Simulation summary

crystal; space group; case; method; remark; result
cadmium(II) telluride; F-43m, no. 216; cleavage fracture on (111) planes, stepped cut, 9.27 Å × 9.27 Å cell with a cell angle of 60°; HSE06 on r2SCAN geometries; "not checked against measurements; may depend on the slab's thickness"; relaxed cleavage energy (sum over both faces, most stable structure found in r2SCAN) 0.721 J/m²
aluminium; Fm-3m, no. 225; (111) cleavage with H occupying interstitial sites on the fracture plane, Γ_H = 1.61 nm⁻² (1 per 9 primitive 2D cells), cell charge q = 0, cleaved between atomic planes spaced by 2.30 Å; r2SCAN; not checked against measurements; Griffith work of fracture after relaxation (both fracture surfaces together) 1.723 J/m²
copper; Fm-3m, no. 225; cleavage fracture on (211) planes, bulk interplanar distance at the cut d = 0.73 Å; r2SCAN; not checked against measurements; "relaxed W_sep (1×1 cell, total for the two surfaces) 3.59 J/m²; rigid W_sep (both faces together, unrelaxed) 3.68 J/m²; critical cleavage stress σ_c for rigid separation 22.4 GPa; opening δ at σ_max 0.53 angstrom; rigid decohesion energy per bond crossing the cleavage plane 0.36 eV"
metallic rhodium; Fm-3m, no. 225; cleavage fracture on (111) planes, bulk interplanar distance at the cut d = 2.19 Å; r2SCAN; not checked against measurements; "relaxed W_sep (1×1 cell, total for the two surfaces) 4.54 J/m²; rigid W_sep (both faces together, unrelaxed) 4.59 J/m²; critical cleavage stress σ_c for rigid separation 34.6 GPa; opening δ at σ_max 0.45 angstrom; rigid decohesion energy per bond crossing the cleavage plane 0.60 eV"
titanium disilicide; Fddd, no. 70; cleavage fracture on (101) planes, C54 phase, b < a < c, cleaved at the 1.03 Å interlayer spacing, both surfaces Si-terminated; r2SCAN; not checked against measurements; "relaxed W_sep (1×1 cell, total for the two surfaces) 3.98 J/m²; rigid W_sep (both faces together, unrelaxed) 4.28 J/m²; critical cleavage stress σ_c for rigid separation 31.8 GPa; opening δ at σ_max 0.6 angstrom; rigid decohesion energy per bond crossing the cleavage plane 0.54 eV"
carbon; Fd-3m, no. 227; cleavage fracture on (111) planes, bulk interplanar distance at the cut d = 1.54 Å; PBEsol on rescaled r2SCAN geometries; "not checked against measurements; may be of another magnetic state"; "relaxed W_sep (1×1 cell, total for the two surfaces) 11.22 J/m²; rigid W_sep (both faces together, unrelaxed) 12.80 J/m²; peak cohesive stress in unrelaxed cleavage, approximated by the stress at r2SCAN's peak-stress opening 106.2 GPa"
titanium trialuminide; I4/mmm, no. 139; cleavage fracture on (001) planes, D022 structure, cut between atomic planes 2.14 Å apart, with Al outermost on one side and Ti and Al on the other; r2SCAN; "not checked against measurements; r2SCAN probably overstates the clean faces' magnetism"; "relaxed W_sep (1×1 cell, total for the two surfaces) 3.48 J/m²; rigid W_sep (both faces together, unrelaxed) 3.91 J/m²; critical cleavage stress σ_c for rigid separation 24.2 GPa; opening δ at σ_max 0.68 angstrom; rigid decohesion energy per bond crossing the cleavage plane 0.45 eV"
RuSi; Pm-3m; cleavage on the (100) plane, with a stepped cut in a cell of 4.12 × 4.12 Å; PBEsol on rescaled r2SCAN geometries; "not checked against measurements; may be of another magnetic state"; relaxed cleavage energy (sum over both faces, most stable structure found in r2SCAN) 4.38 J/m²
magnesium aluminum oxide; Fd-3m, no. 227; cleavage fracture on (100) planes, spinel structure, a corrugated cut whose sides interlock by 0.22 Å, with O outermost on both sides; r2SCAN; "not checked against measurements; the slab may have begun to change phase, so it may depend on the thickness"; relaxed W_sep (1×1 cell, total for the two surfaces) 4.23 J/m²
MgF2; P42/mnm; cleavage on the (100) plane, rutile-type structure, cut between atomic planes 0.49 Å apart, with F outermost on both sides; PBEsol on rescaled r2SCAN geometries; not checked against measurements; "relaxed W_sep (1×1 cell, total for the two surfaces) 1.52 J/m²; rigid W_sep (both faces together, unrelaxed) 1.956 J/m²; peak cohesive stress in unrelaxed cleavage, approximated by the stress at r2SCAN's peak-stress opening 14.9 GPa"
aluminium oxide; R-3c, no. 167; cleavage fracture on (11-20) planes, corundum structure, cleaved between layers 0.54 Å apart, both surfaces O-terminated; r2SCAN+rVV10 on r2SCAN geometries; not checked against measurements; "relaxed W_sep (1×1 cell, total for the two surfaces) 5.06 J/m²; rigid W_sep (both faces together, unrelaxed) 6.54 J/m²; peak cohesive stress in unrelaxed cleavage, approximated by the stress at r2SCAN's peak-stress opening 50.9 GPa"
niobium trialuminide; I4/mmm, no. 139; cleavage fracture on (100) planes, D022 structure, cut between atomic planes 1.92 Å apart, with Nb and Al outermost on both sides; r2SCAN; not checked against measurements; "relaxed W_sep (1×1 cell, total for the two surfaces) 4.35 J/m²; rigid W_sep (both faces together, unrelaxed) 4.44 J/m²; critical cleavage stress σ_c for rigid separation 31.6 GPa; opening δ at σ_max 0.64 angstrom; rigid decohesion energy per bond crossing the cleavage plane 0.57 eV"
ruthenium monoaluminide; Pm-3m, no. 221; cleavage fracture on (111) planes, fracture surfaces ending in Ru and Al layers respectively, originally 0.86 Å apart; r2SCAN; "not checked against measurements; r2SCAN probably overstates the clean faces' magnetism"; "relaxed W_sep (1×1 cell, total for the two surfaces) 5.98 J/m²; rigid W_sep (both faces together, unrelaxed) 6.29 J/m²; critical cleavage stress σ_c for rigid separation 36.4 GPa; opening δ at σ_max 0.64 angstrom; rigid decohesion energy per bond crossing the cleavage plane 0.50 eV"
calcium difluoride; Fm-3m, no. 225; cleavage fracture on (211) planes, CaF2 prototype, layer spacing at the cut 1.11 Å, each side ending in a mixed Ca/F plane; r2SCAN; "not checked against measurements; may depend on the slab's thickness"; relaxed W_sep (1×1 cell, total for the two surfaces) 1.455 J/m²
GeTe; R3m; cleavage on the (11-20) plane, polar rhombohedral structure, with a stepped cut in a cell of 6.08 × 8.81 Å at 94°; r2SCAN; not checked against measurements; relaxed cleavage energy (sum over both faces, most stable structure found in r2SCAN) 0.656 J/m²
ruthenium metal; Fm-3m, no. 225; cleavage fracture on (100) planes, bulk interplanar distance at the cut d = 1.89 Å; r2SCAN; "not checked against measurements; r2SCAN probably overstates the clean faces' magnetism"; "relaxed W_sep (1×1 cell, total for the two surfaces) 6.50 J/m²; rigid W_sep (both faces together, unrelaxed) 6.77 J/m²; critical cleavage stress σ_c for rigid separation 43.5 GPa; opening δ at σ_max 0.6 angstrom; rigid decohesion energy per bond crossing the cleavage plane 0.76 eV"
silicon dioxide; P3121, no. 152; cleavage fracture on (10-11) planes, alpha-quartz phase, O termination on both faces, corrugated cut with an interlock depth of 0.76 Å; PBEsol on rescaled r2SCAN geometries; "not checked against measurements; the slab may have begun to change phase, so it may depend on the thickness; the indices depend on the axes' setting, which may be turned 180° about c from the usual one"; relaxed W_sep (1×1 cell, total for the two surfaces) 1.973 J/m²
indium metal; I4/mmm, no. 139; cleavage fracture on (110) planes, body-centred tetragonal structure, cut between atomic planes 2.28 Å apart; PBEsol on rescaled r2SCAN geometries; "not checked against measurements; in r2SCAN the structure is unstable, or nearly so, even before it's strained"; "relaxed W_sep (1×1 cell, total for the two surfaces) 0.998 J/m²; rigid W_sep (both faces together, unrelaxed) 0.999 J/m²; peak cohesive stress in unrelaxed cleavage, approximated by the stress at r2SCAN's peak-stress opening 5.58 GPa"
scandium trialuminide; Pm-3m, no. 221; cleavage fracture on (100) planes, L12 structure, cut between atomic planes 2.04 Å apart, with Al and Sc outermost on one side and Al on the other; RPBE on rescaled r2SCAN geometries; not checked against measurements; "relaxed W_sep (1×1 cell, total for the two surfaces) 2.42 J/m²; rigid W_sep (both faces together, unrelaxed) 2.45 J/m²; peak cohesive stress in unrelaxed cleavage, approximated by the stress at r2SCAN's peak-stress opening 18.3 GPa"
rhodium aluminide; Pm-3m, no. 221; cleavage fracture on (110) planes, interlayer spacing 2.10 Å at the cut, mixed Rh/Al termination on both faces; r2SCAN+rVV10 on r2SCAN geometries; not checked against measurements; "relaxed W_sep (1×1 cell, total for the two surfaces) 4.55 J/m²; rigid W_sep (both faces together, unrelaxed) 4.81 J/m²; peak cohesive stress in unrelaxed cleavage, approximated by the stress at r2SCAN's peak-stress opening 32.2 GPa"
elemental iron; Im-3m, no. 229; (110) cleavage with Sn replacing Fe atoms at the fracture plane, Γ_Sn = 4.55 nm⁻² (1 per 4 primitive 2D cells), cell charge q = 0, cleaved between atomic planes spaced by 1.97 Å; r2SCAN on rescaled PBEsol geometries; not checked against measurements; Griffith work of fracture after relaxation (both fracture surfaces together) 3.69 J/m²
gallium(III) nitride; P63mc, no. 186; cleavage fracture on (10-10) planes, wurtzite, cleaved across the 1.84 Å interlayer spacing, mixed Ga/N termination on both faces; r2SCAN; not checked against measurements; "relaxed W_sep (1×1 cell, total for the two surfaces) 3.71 J/m²; rigid W_sep (both faces together, unrelaxed) 4.78 J/m²; critical cleavage stress σ_c for rigid separation 37.7 GPa; opening δ at σ_max 0.45 angstrom; rigid decohesion energy per bond crossing the cleavage plane 2.47 eV"
table salt; Fm-3m, no. 225; cleavage fracture on (210) planes, interlayer spacing 1.25 Å at the cut, mixed Na/Cl termination on both faces; PBEsol on rescaled r2SCAN geometries; not checked against measurements; "relaxed W_sep (1×1 cell, total for the two surfaces) 0.560 J/m²; rigid W_sep (both faces together, unrelaxed) 0.624 J/m²; peak cohesive stress in unrelaxed cleavage, approximated by the stress at r2SCAN's peak-stress opening 3.68 GPa"
WSi2; I4/mmm; cleavage on the (100) plane, C11b structure, with a stepped cut in a cell of 3.21 × 15.60 Å; r2SCAN; not checked against measurements; relaxed cleavage energy (sum over both faces, most stable structure found in r2SCAN) 5.34 J/m²